{"formula": "amorphous InGaZnO4 of low density (5.24 g/cm³)", "case": "Ga atom (bonded to 4 O at 1.80 to 1.89 Å) (the lower in coupling of 2 such), defect-free, quenched sample 2", "xc": "r2SCAN with semicore states", "remark": "such values missed their lab check; a learned potential made the glass; the sign means little, as η is near 1", "C_Q(⁷¹Ga) [MHz]": -19.2}
{"formula": "amorphous-phase Ga2O3", "case": "Ga atom (bonded to 4 O; 2.69 Å from the defect) at interstitial H (charge +1; as a hydroxyl; nearest metals Ga at 2.4 Å, Ga at 2.5 Å, Ga at 2.6 Å, Ga at 2.6 Å and Ga at 2.7 Å)", "xc": "HSE06 on r2SCAN geometries", "remark": "such values missed their lab check; a learned potential made the glass", "C_Q(⁷¹Ga) [MHz]": 12.0}
{"formula": "amorphous mixed oxide of indium, gallium and zinc in the atomic proportions 1:3:2", "case": "Ga atom (bonded to 4 O at 1.80 to 1.85 Å), non-defective cell, melt-quench realization 7", "xc": "LAK on r2SCAN geometries", "remark": "such values missed their lab check; a learned potential made the glass", "C_Q(⁷¹Ga) [MHz]": -9.0}
{"formula": "amorphous In-Ga oxide (In:Ga = 1:2)", "case": "Ga atom (bonded to 5 O at 1.88 to 2.07 Å), defect-free, quenched sample 1", "xc": "HSE06 on r2SCAN geometries", "remark": "such values missed their lab check; a learned potential made the glass", "C_Q(⁷¹Ga) [MHz]": 24.4}